Relaxed structures from a DFT study of the etch step (*O)Si(OH)3 + H2O(g) → *OH + Si(OH)4(g) (H2O breaking the last Si-O back bond; once the site has reacted with 2 H2O) on amorphous Si2N2O with 1.7 NH2, 3.4 OH and 3.4 NH per nm²

They can include metastable forms, forms that only their symmetry keeps from distorting, and reference structures, such as a clean host or a free molecule. Many lattices were held, and may come from another functional. Learned potentials proposed many of the starting structures, and made any amorphous part.

A slab (29 H, 37 N, 22 O and 35 Si atoms), relaxed in r2SCAN+rVV10 with the first 43 atoms held:
123
Lattice="10.922 0 0 0.0679 10.7905 0 0 0 27.5" pbc="T T F"
H 0.708 9.594 6
H 10.115 7.177 6.79
N 0.896 10.101 6.853
H 7.609 5.787 6.981
H 4.85 7.588 7.139
H 3.106 3.447 7.18
H 0.412 4.178 7.151
H 6.426 8.573 7.28
H 3.903 5.499 7.486
H 7.761 3.693 7.649
O 9.733 1.228 7.785
H 4.053 0.94 7.923
N 7.094 8.241 7.956
Si 10.594 10.637 7.956
N 2.712 3.195 8.079
Si 4.576 6.609 8.206
Si 7.427 6.565 8.23
Si 10.137 7.73 8.165
N 9.49 9.339 8.226
N 7.232 0.273 8.261
Si 1.631 9.395 8.302
H 3.095 9.39 8.338
N 7.762 3.069 8.437
Si 1.142 3.917 8.402
H 6.286 0.528 8.525
Si 8.35 1.501 8.583
N 0.922 7.84 8.628
Si 3.59 1.934 8.909
Si 7.85 9.495 8.861
N 6.018 6.035 9.082
N 8.939 6.819 9.06
N 0.775 10.541 9.269
N 3.588 7.161 9.469
O 0.424 2.97 9.571
N 1.164 5.246 9.554
Si 1.85 6.815 9.665
O 4.874 2.335 9.835
O 2.588 1.441 10.069
Si 8.107 3.356 10.133
N 8.503 1.684 10.305
N 9.365 4.446 10.44
Si 9.002 6.091 10.548
Si 0.161 4.258 10.594
Si 1.454 0.445 10.609
N 7.671 9.653 10.607
Si 6.16 5.459 10.732
N 6.685 3.823 10.951
Si 7.765 0.53 11.244
Si 3.835 7.174 11.185
Si 5.57 2.558 11.287
O 10.347 6.603 11.276
N 2.105 7.264 11.343
O 2.457 10.045 11.266
N 7.523 6.283 11.424
O 4.792 5.882 11.5
N 0.418 1.042 11.883
N 6.263 1.095 11.938
O 4.4 8.379 12.118
Si 1.816 8.79 12.062
N 0.144 9.115 12.067
O 4.623 3.337 12.327
N 0.427 4.02 12.315
Si 7.961 9.203 12.315
Si 10.441 7.639 12.536
N 8.786 10.738 12.546
Si 10.459 10.611 12.672
Si 0.817 2.416 12.876
N 8.841 7.913 12.947
Si 8.009 6.4 13.069
N 2.434 2.216 13.309
Si 5.907 0.18 13.418
N 6.621 9.334 13.379
Si 3.667 3.357 13.602
Si 4.013 8.978 13.643
Si 10.822 5.09 13.692
N 0.427 6.755 13.666
N 2.335 8.696 13.707
N 4.312 10.692 13.743
N 9.078 5.233 13.828
O 3.188 4.831 14.061
O 10.872 2.135 14.263
O 10.68 10.46 14.313
Si 3.214 1.108 14.41
N 7.03 6.566 14.454
H 7.564 1.012 14.595
O 6.602 0.979 14.68
Si 1.425 7.669 14.753
Si 6.485 8.208 14.761
N 4.233 2.421 14.935
N 4.802 8.211 14.926
N 0.691 4.552 15.105
Si 0.316 0.868 15.225
H 5.188 2.315 15.25
Si 8.224 5.612 15.326
H 4.29 7.469 15.397
H 10.872 9.15 15.406
N 1.984 0.627 15.494
Si 2.304 5.011 15.455
H 0.22 3.936 15.751
N 2.392 6.684 15.771
O 0.488 8.464 15.844
O 7.305 8.779 16.045
O 7.652 4.302 16.103
H 3.426 3.369 16.224
H 9.829 7.147 16.181
H 2.263 10.723 16.203
N 9.052 6.561 16.486
H 7.907 8.122 16.452
H 9.535 0.862 16.705
O 10.51 0.929 16.674
O 2.921 4.112 16.659
H 2.305 6.944 16.748
H 7.019 1.47 16.856
O 7.927 1.772 17.01
Si 8.203 3.351 17.296
H 10.297 2.636 17.389
H 9.312 6.116 17.357
O 9.815 3.479 17.476
H 4.332 2.817 17.878
O 5.184 2.374 17.969
H 5.737 3.019 18.435
O 7.457 3.909 18.647
H 7.847 3.629 19.48

A slab (29 H, 37 N, 22 O and 35 Si atoms), relaxed in r2SCAN+rVV10 with the first 43 atoms held:
123
Lattice="10.922 0 0 0.0679 10.7905 0 0 0 27.5" pbc="T T F"
H 0.708 9.594 6
H 10.115 7.177 6.79
N 0.896 10.101 6.853
H 7.609 5.787 6.981
H 4.85 7.588 7.139
H 3.106 3.447 7.18
H 0.412 4.178 7.151
H 6.426 8.573 7.28
H 3.903 5.499 7.486
H 7.761 3.693 7.649
O 9.733 1.228 7.785
H 4.053 0.94 7.923
N 7.094 8.241 7.956
Si 10.594 10.637 7.956
N 2.712 3.195 8.079
Si 4.576 6.609 8.206
Si 7.427 6.565 8.23
Si 10.137 7.73 8.165
N 9.49 9.339 8.226
N 7.232 0.273 8.261
Si 1.631 9.395 8.302
H 3.095 9.39 8.338
N 7.762 3.069 8.437
Si 1.142 3.917 8.402
H 6.286 0.528 8.525
Si 8.35 1.501 8.583
N 0.922 7.84 8.628
Si 3.59 1.934 8.909
Si 7.85 9.495 8.861
N 6.018 6.035 9.082
N 8.939 6.819 9.06
N 0.775 10.541 9.269
N 3.588 7.161 9.469
O 0.424 2.97 9.571
N 1.164 5.246 9.554
Si 1.85 6.815 9.665
O 4.874 2.335 9.835
O 2.588 1.441 10.069
Si 8.107 3.356 10.133
N 8.503 1.684 10.305
N 9.365 4.446 10.44
Si 9.002 6.091 10.548
Si 0.161 4.258 10.594
Si 1.455 0.443 10.609
N 7.669 9.652 10.606
Si 6.158 5.456 10.73
N 6.686 3.823 10.95
Si 7.765 0.531 11.243
Si 3.833 7.172 11.184
Si 5.567 2.559 11.29
O 10.346 6.603 11.277
N 2.104 7.263 11.343
O 2.459 10.042 11.262
N 7.522 6.281 11.425
O 4.791 5.879 11.499
N 0.421 1.039 11.884
N 6.262 1.095 11.934
O 4.403 8.371 12.12
Si 1.817 8.791 12.063
N 0.145 9.117 12.08
O 4.639 3.344 12.343
N 0.427 4.019 12.315
Si 7.966 9.205 12.313
Si 10.445 7.639 12.538
N 8.788 10.738 12.542
Si 10.461 10.616 12.686
Si 0.83 2.413 12.871
N 8.844 7.912 12.945
Si 8.012 6.406 13.063
N 2.448 2.215 13.293
Si 5.908 0.187 13.418
N 6.626 9.336 13.379
Si 3.682 3.345 13.623
Si 4.013 8.976 13.641
Si 10.832 5.083 13.697
N 0.424 6.749 13.668
N 2.335 8.692 13.707
N 4.314 10.685 13.734
N 9.075 5.226 13.84
O 3.227 4.826 14.093
O 10.889 2.147 14.26
O 10.664 10.478 14.325
Si 3.211 1.098 14.404
N 7.039 6.586 14.456
H 7.587 0.969 14.587
O 6.624 0.974 14.671
Si 1.415 7.675 14.754
Si 6.486 8.228 14.759
N 4.227 2.393 14.937
N 4.805 8.212 14.926
N 0.699 4.563 15.118
Si 0.31 0.883 15.246
Si 8.236 5.641 15.317
H 5.119 2.309 15.409
H 4.285 7.487 15.414
H 10.857 9.158 15.412
N 1.982 0.606 15.471
Si 2.316 5.022 15.469
H 0.308 3.789 15.631
N 2.388 6.698 15.772
O 0.465 8.458 15.838
H 6.423 4.357 15.905
O 7.303 8.8 16.048
O 7.383 4.38 16.06
H 2.258 10.719 16.196
H 9.808 7.081 16.294
H 3.381 3.386 16.418
H 7.856 8.149 16.517
N 9.032 6.472 16.562
O 10.554 0.988 16.695
O 2.911 4.19 16.726
H 2.273 6.946 16.75
H 9.562 1.004 16.787
H 7.286 0.939 16.888
O 8.056 1.498 17.052
O 6.007 2.854 17.22
O 9.303 3.606 17.237
H 9.95 2.891 17.3
H 9.337 5.872 17.322
Si 7.692 3.085 17.444
H 5.507 3.15 17.986
O 7.492 3.623 18.994
H 8.312 3.909 19.404

A slab (29 H, 37 N, 22 O and 35 Si atoms), relaxed in r2SCAN+rVV10 with the first 43 atoms held:
123
Lattice="10.922 0 0 0.0679 10.7905 0 0 0 27.5" pbc="T T F"
H 0.708 9.594 6
H 10.115 7.177 6.79
N 0.896 10.101 6.853
H 7.609 5.787 6.981
H 4.85 7.588 7.139
H 3.106 3.447 7.18
H 0.412 4.178 7.151
H 6.426 8.573 7.28
H 3.903 5.499 7.486
H 7.761 3.693 7.649
O 9.733 1.228 7.785
H 4.053 0.94 7.923
N 7.094 8.241 7.956
Si 10.594 10.637 7.956
N 2.712 3.195 8.079
Si 4.576 6.609 8.206
Si 7.427 6.565 8.23
Si 10.137 7.73 8.165
N 9.49 9.339 8.226
N 7.232 0.273 8.261
Si 1.631 9.395 8.302
H 3.095 9.39 8.338
N 7.762 3.069 8.437
Si 1.142 3.917 8.402
H 6.286 0.528 8.525
Si 8.35 1.501 8.583
N 0.922 7.84 8.628
Si 3.59 1.934 8.909
Si 7.85 9.495 8.861
N 6.018 6.035 9.082
N 8.939 6.819 9.06
N 0.775 10.541 9.269
N 3.588 7.161 9.469
O 0.424 2.97 9.571
N 1.164 5.246 9.554
Si 1.85 6.815 9.665
O 4.874 2.335 9.835
O 2.588 1.441 10.069
Si 8.107 3.356 10.133
N 8.503 1.684 10.305
N 9.365 4.446 10.44
Si 9.002 6.091 10.548
Si 0.161 4.258 10.594
Si 1.456 0.443 10.608
N 7.671 9.648 10.605
Si 6.159 5.457 10.731
N 6.685 3.822 10.949
Si 7.765 0.528 11.24
Si 3.834 7.17 11.184
Si 5.57 2.557 11.289
O 10.345 6.604 11.28
N 2.104 7.26 11.344
O 2.456 10.038 11.259
N 7.522 6.283 11.421
O 4.789 5.877 11.498
N 0.428 1.039 11.889
N 6.258 1.086 11.92
O 4.402 8.372 12.119
Si 1.812 8.788 12.059
N 0.141 9.114 12.078
N 0.427 4.019 12.317
Si 7.965 9.201 12.311
O 4.647 3.333 12.354
Si 10.438 7.637 12.543
N 8.787 10.735 12.54
Si 10.46 10.614 12.681
Si 0.835 2.416 12.873
N 8.838 7.91 12.951
Si 8.006 6.397 13.065
N 2.45 2.223 13.315
Si 5.907 0.184 13.405
N 6.624 9.334 13.378
Si 3.695 3.347 13.635
Si 4.006 8.983 13.636
Si 10.82 5.086 13.701
N 0.422 6.751 13.676
N 2.331 8.697 13.703
N 4.311 10.692 13.73
N 9.071 5.234 13.835
O 3.222 4.821 14.098
O 10.894 2.15 14.264
O 10.665 10.479 14.323
Si 3.214 1.102 14.416
N 7.012 6.562 14.436
O 6.615 0.988 14.648
H 7.575 0.887 14.666
Si 6.463 8.193 14.733
Si 1.422 7.675 14.751
N 4.789 8.219 14.927
N 4.245 2.393 14.959
N 0.676 4.571 15.135
Si 0.305 0.883 15.248
H 5.185 2.243 15.306
Si 8.215 5.617 15.332
H 4.274 7.477 15.395
H 10.887 9.174 15.39
N 1.978 0.623 15.487
H 0.369 3.704 15.548
Si 2.306 5.017 15.471
N 2.384 6.692 15.772
O 0.486 8.478 15.835
H 7.161 3.652 16.051
O 7.29 8.725 16.05
H 9.863 7.136 16.172
H 2.253 10.745 16.222
O 7.714 4.41 16.271
H 3.389 3.378 16.385
H 7.945 8.046 16.384
N 9.021 6.638 16.461
O 10.494 0.977 16.674
O 2.89 4.159 16.714
H 2.28 6.946 16.749
H 7.654 10.206 16.687
H 9.583 0.59 16.752
O 8.024 0.223 17.064
O 6.285 2.191 17.341
H 9.182 6.218 17.368
H 5.756 2.768 17.901
Si 7.348 1.234 18.145
H 9.397 2.114 18.323
O 8.575 2.052 18.824
O 6.478 0.514 19.315
H 6.971 0.13 20.043

A slab (29 H, 37 N, 22 O and 35 Si atoms), relaxed in r2SCAN+rVV10 with the first 43 atoms held:
123
Lattice="10.922 0 0 0.0679 10.7905 0 0 0 27.5" pbc="T T F"
H 0.708 9.594 6
H 10.115 7.177 6.79
N 0.896 10.101 6.853
H 7.609 5.787 6.981
H 4.85 7.588 7.139
H 3.106 3.447 7.18
H 0.412 4.178 7.151
H 6.426 8.573 7.28
H 3.903 5.499 7.486
H 7.761 3.693 7.649
O 9.733 1.228 7.785
H 4.053 0.94 7.923
N 7.094 8.241 7.956
Si 10.594 10.637 7.956
N 2.712 3.195 8.079
Si 4.576 6.609 8.206
Si 7.427 6.565 8.23
Si 10.137 7.73 8.165
N 9.49 9.339 8.226
N 7.232 0.273 8.261
Si 1.631 9.395 8.302
H 3.095 9.39 8.338
N 7.762 3.069 8.437
Si 1.142 3.917 8.402
H 6.286 0.528 8.525
Si 8.35 1.501 8.583
N 0.922 7.84 8.628
Si 3.59 1.934 8.909
Si 7.85 9.495 8.861
N 6.018 6.035 9.082
N 8.939 6.819 9.06
N 0.775 10.541 9.269
N 3.588 7.161 9.469
O 0.424 2.97 9.571
N 1.164 5.246 9.554
Si 1.85 6.815 9.665
O 4.874 2.335 9.835
O 2.588 1.441 10.069
Si 8.107 3.356 10.133
N 8.503 1.684 10.305
N 9.365 4.446 10.44
Si 9.002 6.091 10.548
Si 0.161 4.258 10.594
Si 1.456 0.441 10.608
N 7.673 9.652 10.605
Si 6.16 5.459 10.732
N 6.686 3.822 10.951
Si 7.765 0.527 11.238
Si 3.831 7.172 11.187
Si 5.571 2.556 11.287
O 10.345 6.603 11.283
N 2.101 7.261 11.345
O 2.455 10.041 11.266
N 7.523 6.286 11.414
O 4.791 5.881 11.499
N 0.422 1.038 11.884
N 6.258 1.087 11.927
O 4.387 8.376 12.126
Si 1.812 8.788 12.066
N 0.14 9.115 12.078
O 4.634 3.33 12.339
N 0.429 4.019 12.319
Si 7.957 9.203 12.315
Si 10.432 7.64 12.544
N 8.783 10.742 12.545
Si 10.458 10.613 12.686
Si 0.83 2.409 12.863
N 8.833 7.915 12.947
Si 8.003 6.403 13.06
N 2.442 2.222 13.323
Si 5.902 0.17 13.406
N 6.609 9.326 13.367
Si 3.691 3.347 13.623
Si 10.811 5.096 13.695
N 0.411 6.757 13.683
N 2.323 8.697 13.714
Si 4.002 8.975 13.653
N 9.067 5.231 13.818
N 4.313 10.689 13.758
O 3.229 4.828 14.083
O 10.888 2.149 14.26
O 10.673 10.481 14.322
Si 3.209 1.103 14.428
H 7.599 1.119 14.352
N 6.99 6.548 14.412
O 6.676 0.988 14.623
Si 6.475 8.188 14.743
Si 1.399 7.688 14.765
N 4.793 8.209 14.932
N 4.24 2.403 14.953
N 0.68 4.555 15.136
Si 0.295 0.882 15.26
H 5.191 2.304 15.28
H 0.508 3.572 15.314
Si 8.14 5.535 15.294
H 4.284 7.471 15.41
N 1.974 0.624 15.496
Si 2.321 5.028 15.451
H 10.816 9.14 15.455
N 2.358 6.692 15.779
O 7.467 4.215 15.926
O 0.459 8.46 15.861
O 7.311 8.749 16.017
H 9.765 6.969 16.319
H 2.257 10.781 16.259
H 7.359 1.226 16.401
H 3.409 3.378 16.362
H 7.888 8.077 16.434
N 8.937 6.414 16.522
O 10.531 1.018 16.695
O 2.906 4.16 16.695
H 9.577 1.234 16.805
H 2.245 6.932 16.759
O 7.95 1.781 16.937
H 0.06 4.667 17.03
Si 7.402 3.286 17.28
H 8.979 6.028 17.456
O 5.844 3.115 17.696
H 5.271 3.886 17.739
O 10.879 4.483 17.984
H 0.696 3.9 18.196
H 9.266 4.014 18.347
O 8.289 3.937 18.449

A slab (29 H, 37 N, 22 O and 35 Si atoms), relaxed in r2SCAN+rVV10 with the first 43 atoms held:
123
Lattice="10.922 0 0 0.0679 10.7905 0 0 0 27.5" pbc="T T F"
H 0.708 9.594 6
H 10.115 7.177 6.79
N 0.896 10.101 6.853
H 7.609 5.787 6.981
H 4.85 7.588 7.139
H 3.106 3.447 7.18
H 0.412 4.178 7.151
H 6.426 8.573 7.28
H 3.903 5.499 7.486
H 7.761 3.693 7.649
O 9.733 1.228 7.785
H 4.053 0.94 7.923
N 7.094 8.241 7.956
Si 10.594 10.637 7.956
N 2.712 3.195 8.079
Si 4.576 6.609 8.206
Si 7.427 6.565 8.23
Si 10.137 7.73 8.165
N 9.49 9.339 8.226
N 7.232 0.273 8.261
Si 1.631 9.395 8.302
H 3.095 9.39 8.338
N 7.762 3.069 8.437
Si 1.142 3.917 8.402
H 6.286 0.528 8.525
Si 8.35 1.501 8.583
N 0.922 7.84 8.628
Si 3.59 1.934 8.909
Si 7.85 9.495 8.861
N 6.018 6.035 9.082
N 8.939 6.819 9.06
N 0.775 10.541 9.269
N 3.588 7.161 9.469
O 0.424 2.97 9.571
N 1.164 5.246 9.554
Si 1.85 6.815 9.665
O 4.874 2.335 9.835
O 2.588 1.441 10.069
Si 8.107 3.356 10.133
N 8.503 1.684 10.305
N 9.365 4.446 10.44
Si 9.002 6.091 10.548
Si 0.161 4.258 10.594
Si 1.455 0.442 10.609
N 7.674 9.651 10.607
Si 6.159 5.458 10.73
N 6.685 3.821 10.951
Si 7.768 0.527 11.24
Si 3.833 7.173 11.186
Si 5.569 2.557 11.29
O 10.347 6.606 11.275
N 2.104 7.264 11.344
O 2.458 10.042 11.265
N 7.519 6.286 11.416
O 4.789 5.878 11.499
N 0.425 1.04 11.885
N 6.261 1.088 11.931
O 4.397 8.373 12.127
Si 1.815 8.79 12.066
N 0.142 9.115 12.077
N 0.436 4.016 12.31
Si 7.964 9.202 12.315
O 4.639 3.33 12.352
Si 10.437 7.638 12.539
N 8.786 10.741 12.546
Si 10.463 10.615 12.686
Si 0.828 2.411 12.874
N 8.837 7.91 12.947
Si 8.003 6.399 13.06
N 2.443 2.219 13.324
Si 5.906 0.167 13.406
N 6.62 9.324 13.377
Si 3.68 3.35 13.628
Si 10.817 5.087 13.679
N 0.423 6.75 13.667
N 2.331 8.697 13.712
Si 4.01 8.971 13.654
N 9.076 5.226 13.789
N 4.318 10.688 13.757
O 3.207 4.826 14.093
O 10.882 2.144 14.26
O 10.683 10.479 14.319
Si 3.216 1.103 14.426
H 7.594 1.108 14.399
N 7.021 6.545 14.448
O 6.661 0.985 14.636
Si 1.401 7.685 14.755
Si 6.492 8.196 14.76
N 4.809 8.208 14.931
N 4.243 2.412 14.964
N 0.66 4.559 15.116
H 5.214 2.291 15.221
Si 0.309 0.884 15.254
Si 8.225 5.555 15.295
Si 2.269 5.03 15.448
H 10.836 9.159 15.428
N 1.985 0.621 15.494
H 4.294 7.525 15.48
H 0.325 3.724 15.573
N 2.361 6.695 15.774
O 0.458 8.465 15.843
O 7.6 4.213 15.951
O 7.334 8.769 16.025
H 9.776 7.073 16.248
H 2.261 10.759 16.242
H 5.521 5.587 16.293
H 3.359 3.386 16.402
H 7.293 1.195 16.475
N 9.017 6.446 16.513
H 7.861 8.097 16.498
O 10.545 0.979 16.695
O 2.877 4.19 16.708
H 9.577 1.135 16.77
H 2.245 6.944 16.751
O 7.989 1.703 16.922
H 4.309 5.236 17.154
O 5.187 5.664 17.198
Si 7.729 3.276 17.283
H 9.29 5.918 17.335
O 9.099 3.788 18.007
H 5.911 4.264 17.978
O 6.372 3.407 18.134
H 9.502 3.233 18.68

A slab (29 H, 37 N, 22 O and 35 Si atoms), relaxed in r2SCAN+rVV10 with the first 43 atoms held:
123
Lattice="10.922 0 0 0.0679 10.7905 0 0 0 27.5" pbc="T T F"
H 0.708 9.594 6
H 10.115 7.177 6.79
N 0.896 10.101 6.853
H 7.609 5.787 6.981
H 4.85 7.588 7.139
H 3.106 3.447 7.18
H 0.412 4.178 7.151
H 6.426 8.573 7.28
H 3.903 5.499 7.486
H 7.761 3.693 7.649
O 9.733 1.228 7.785
H 4.053 0.94 7.923
N 7.094 8.241 7.956
Si 10.594 10.637 7.956
N 2.712 3.195 8.079
Si 4.576 6.609 8.206
Si 7.427 6.565 8.23
Si 10.137 7.73 8.165
N 9.49 9.339 8.226
N 7.232 0.273 8.261
Si 1.631 9.395 8.302
H 3.095 9.39 8.338
N 7.762 3.069 8.437
Si 1.142 3.917 8.402
H 6.286 0.528 8.525
Si 8.35 1.501 8.583
N 0.922 7.84 8.628
Si 3.59 1.934 8.909
Si 7.85 9.495 8.861
N 6.018 6.035 9.082
N 8.939 6.819 9.06
N 0.775 10.541 9.269
N 3.588 7.161 9.469
O 0.424 2.97 9.571
N 1.164 5.246 9.554
Si 1.85 6.815 9.665
O 4.874 2.335 9.835
O 2.588 1.441 10.069
Si 8.107 3.356 10.133
N 8.503 1.684 10.305
N 9.365 4.446 10.44
Si 9.002 6.091 10.548
Si 0.161 4.258 10.594
Si 1.453 0.445 10.608
N 7.673 9.652 10.61
Si 6.158 5.458 10.731
N 6.684 3.822 10.952
Si 7.765 0.529 11.243
Si 3.832 7.177 11.185
Si 5.566 2.558 11.292
O 10.344 6.61 11.278
N 2.103 7.267 11.343
O 2.454 10.044 11.265
N 7.521 6.288 11.412
O 4.792 5.886 11.5
N 0.423 1.043 11.886
N 6.259 1.089 11.94
O 4.397 8.385 12.116
Si 1.808 8.793 12.064
N 0.135 9.12 12.08
O 4.631 3.336 12.343
N 0.441 4.021 12.309
Si 7.963 9.203 12.321
Si 10.437 7.639 12.544
N 8.782 10.744 12.551
Si 10.461 10.62 12.69
Si 0.833 2.417 12.871
N 8.837 7.911 12.954
Si 8.01 6.397 13.052
N 2.445 2.221 13.326
Si 5.906 0.17 13.42
N 6.624 9.321 13.394
Si 3.689 3.349 13.634
Si 3.999 8.978 13.64
Si 10.834 5.089 13.687
N 0.426 6.754 13.669
N 2.323 8.705 13.708
N 9.086 5.228 13.79
N 4.318 10.688 13.765
O 3.234 4.826 14.109
O 10.874 2.157 14.251
O 10.671 10.49 14.327
Si 3.21 1.106 14.432
H 7.616 1.088 14.375
N 7.01 6.53 14.424
O 6.689 0.974 14.644
Si 1.408 7.683 14.759
Si 6.464 8.168 14.75
N 4.784 8.192 14.91
N 4.253 2.396 14.95
N 0.685 4.569 15.121
Si 0.293 0.904 15.255
H 5.208 2.293 15.261
Si 8.206 5.531 15.278
H 4.233 7.511 15.429
H 10.849 9.164 15.421
N 1.969 0.63 15.497
Si 2.307 5.024 15.477
H 0.369 3.717 15.559
N 2.379 6.7 15.768
O 0.46 8.465 15.843
O 7.573 4.188 15.908
O 7.21 8.643 16.121
H 5.477 5.891 16.252
H 9.819 6.969 16.262
H 2.242 10.778 16.254
H 7.917 8.031 16.424
H 7.283 1.215 16.452
H 3.402 3.405 16.468
N 8.991 6.426 16.506
O 10.514 1.026 16.687
O 2.874 4.183 16.735
H 2.327 6.956 16.749
H 9.559 1.221 16.787
O 7.883 1.748 17.003
O 5.425 6.049 17.204
Si 7.45 3.301 17.267
H 5.932 6.861 17.344
H 9.152 5.928 17.376
O 5.922 3.31 17.792
H 5.517 4.195 17.814
O 8.554 3.949 18.278
H 8.707 3.515 19.12

A slab (29 H, 37 N, 22 O and 35 Si atoms), relaxed in r2SCAN+rVV10 with the first 43 atoms held:
123
Lattice="10.922 0 0 0.0679 10.7905 0 0 0 27.5" pbc="T T F"
H 0.708 9.594 6
H 10.115 7.177 6.79
N 0.896 10.101 6.853
H 7.609 5.787 6.981
H 4.85 7.588 7.139
H 3.106 3.447 7.18
H 0.412 4.178 7.151
H 6.426 8.573 7.28
H 3.903 5.499 7.486
H 7.761 3.693 7.649
O 9.733 1.228 7.785
H 4.053 0.94 7.923
N 7.094 8.241 7.956
Si 10.594 10.637 7.956
N 2.712 3.195 8.079
Si 4.576 6.609 8.206
Si 7.427 6.565 8.23
Si 10.137 7.73 8.165
N 9.49 9.339 8.226
N 7.232 0.273 8.261
Si 1.631 9.395 8.302
H 3.095 9.39 8.338
N 7.762 3.069 8.437
Si 1.142 3.917 8.402
H 6.286 0.528 8.525
Si 8.35 1.501 8.583
N 0.922 7.84 8.628
Si 3.59 1.934 8.909
Si 7.85 9.495 8.861
N 6.018 6.035 9.082
N 8.939 6.819 9.06
N 0.775 10.541 9.269
N 3.588 7.161 9.469
O 0.424 2.97 9.571
N 1.164 5.246 9.554
Si 1.85 6.815 9.665
O 4.874 2.335 9.835
O 2.588 1.441 10.069
Si 8.107 3.356 10.133
N 8.503 1.684 10.305
N 9.365 4.446 10.44
Si 9.002 6.091 10.548
Si 0.161 4.258 10.594
Si 1.453 0.445 10.608
N 7.668 9.654 10.611
Si 6.158 5.458 10.731
N 6.684 3.821 10.953
Si 7.762 0.53 11.244
Si 3.833 7.178 11.186
Si 5.565 2.558 11.293
O 10.346 6.608 11.276
N 2.103 7.269 11.343
O 2.456 10.047 11.267
N 7.521 6.289 11.408
O 4.792 5.887 11.5
N 0.417 1.042 11.882
N 6.259 1.091 11.948
O 4.396 8.383 12.122
Si 1.81 8.795 12.063
N 0.138 9.121 12.081
O 4.624 3.337 12.337
N 0.44 4.022 12.309
Si 7.96 9.205 12.324
Si 10.44 7.639 12.541
N 8.78 10.745 12.551
Si 10.457 10.619 12.688
Si 0.827 2.416 12.866
N 8.84 7.914 12.948
Si 8.015 6.4 13.045
N 2.439 2.212 13.314
Si 5.908 0.172 13.433
N 6.627 9.322 13.406
Si 3.678 3.349 13.623
Si 4 8.973 13.648
Si 10.83 5.088 13.69
N 0.426 6.754 13.671
N 2.322 8.707 13.709
N 9.084 5.23 13.789
N 4.32 10.682 13.78
O 3.213 4.825 14.086
O 10.868 2.16 14.247
O 10.662 10.49 14.329
Si 3.202 1.103 14.428
H 7.611 1.106 14.383
N 7.011 6.534 14.407
O 6.689 0.978 14.659
Si 6.454 8.151 14.749
Si 1.409 7.683 14.757
N 4.235 2.399 14.942
N 4.776 8.178 14.919
N 0.685 4.568 15.126
Si 0.282 0.908 15.251
H 5.177 2.316 15.291
Si 8.185 5.538 15.27
H 4.252 7.431 15.374
H 10.85 9.161 15.424
N 1.958 0.632 15.496
Si 2.311 5.026 15.466
H 0.367 3.717 15.562
N 2.381 6.699 15.766
O 0.466 8.466 15.845
O 7.582 4.181 15.893
O 7.185 8.61 16.142
H 9.844 6.939 16.228
H 2.228 10.754 16.232
H 3.385 3.391 16.437
H 7.932 8.022 16.399
H 7.267 1.234 16.498
N 8.998 6.433 16.486
O 10.497 1.046 16.683
O 2.909 4.198 16.723
H 2.319 6.958 16.745
H 9.548 1.252 16.788
O 7.822 1.789 17.074
Si 7.322 3.336 17.246
H 9.148 5.946 17.363
H 6.132 7.162 17.376
O 5.743 3.304 17.601
H 5.282 4.155 17.555
O 5.951 6.277 17.732
O 8.264 4.04 18.384
H 6.565 6.193 18.47
H 8.43 3.542 19.188

A slab (25 H, 37 N, 18 O and 34 Si atoms), relaxed in r2SCAN+rVV10 with the first 43 atoms held:
114
Lattice="10.922 0 0 0.0679 10.7905 0 0 0 27.5" pbc="T T F"
H 0.708 9.594 6
H 10.115 7.177 6.79
N 0.896 10.101 6.853
H 7.609 5.787 6.981
H 4.85 7.588 7.139
H 3.106 3.447 7.18
H 0.412 4.178 7.151
H 6.426 8.573 7.28
H 3.903 5.499 7.486
H 7.761 3.693 7.649
O 9.733 1.228 7.785
H 4.053 0.94 7.923
N 7.094 8.241 7.956
Si 10.594 10.637 7.956
N 2.712 3.195 8.079
Si 4.576 6.609 8.206
Si 7.427 6.565 8.23
Si 10.137 7.73 8.165
N 9.49 9.339 8.226
N 7.232 0.273 8.261
Si 1.631 9.395 8.302
H 3.095 9.39 8.338
N 7.762 3.069 8.437
Si 1.142 3.917 8.402
H 6.286 0.528 8.525
Si 8.35 1.501 8.583
N 0.922 7.84 8.628
Si 3.59 1.934 8.909
Si 7.85 9.495 8.861
N 6.018 6.035 9.082
N 8.939 6.819 9.06
N 0.775 10.541 9.269
N 3.588 7.161 9.469
O 0.424 2.97 9.571
N 1.164 5.246 9.554
Si 1.85 6.815 9.665
O 4.874 2.335 9.835
O 2.588 1.441 10.069
Si 8.107 3.356 10.133
N 8.503 1.684 10.305
N 9.365 4.446 10.44
Si 9.002 6.091 10.548
Si 0.161 4.258 10.594
Si 1.458 0.441 10.609
N 7.667 9.653 10.606
Si 6.159 5.459 10.729
N 6.685 3.822 10.954
Si 7.76 0.531 11.24
Si 3.833 7.171 11.187
Si 5.566 2.558 11.292
O 10.347 6.604 11.277
N 2.104 7.261 11.345
O 2.459 10.04 11.265
N 7.521 6.292 11.405
O 4.789 5.877 11.496
N 0.429 1.038 11.889
N 6.254 1.089 11.932
O 4.395 8.37 12.131
Si 1.815 8.788 12.066
N 0.142 9.114 12.068
N 0.432 4.014 12.315
Si 7.959 9.205 12.314
O 4.643 3.33 12.362
Si 10.437 7.639 12.538
N 8.784 10.741 12.542
Si 10.459 10.611 12.672
Si 0.835 2.413 12.877
N 8.837 7.915 12.944
Si 8.007 6.407 13.045
N 2.448 2.216 13.332
Si 5.91 0.182 13.423
N 6.625 9.335 13.389
Si 3.691 3.343 13.646
Si 10.809 5.086 13.692
N 0.411 6.751 13.673
N 2.324 8.696 13.715
Si 4.005 8.971 13.656
N 9.058 5.214 13.783
N 4.317 10.684 13.759
O 3.214 4.814 14.109
O 10.889 2.135 14.267
O 10.66 10.461 14.312
Si 3.213 1.095 14.431
N 6.978 6.525 14.386
H 7.626 0.809 14.575
O 6.679 1.003 14.645
Si 6.479 8.169 14.739
Si 1.399 7.675 14.763
N 4.798 8.204 14.936
N 4.251 2.386 14.966
N 0.66 4.57 15.127
Si 0.304 0.856 15.234
H 7.238 3.357 15.209
Si 8.085 5.438 15.238
H 5.197 2.254 15.293
H 4.286 7.455 15.398
H 10.793 9.101 15.444
N 1.973 0.607 15.496
Si 2.288 5.018 15.474
H 0.353 3.708 15.552
O 7.44 4.068 15.829
N 2.372 6.692 15.771
O 0.458 8.449 15.861
O 7.353 8.693 16.011
H 2.243 10.703 16.209
H 9.665 6.76 16.377
H 3.389 3.41 16.457
H 7.829 7.974 16.471
N 8.814 6.236 16.566
O 10.504 0.943 16.676
O 2.842 4.17 16.735
H 2.279 6.943 16.75
H 9.566 0.753 16.754
H 8.936 5.696 17.412
